Computed values

Compound	Space group	Theory	ε(0)
MgGeP2	Pna21	r2SCAN	10.5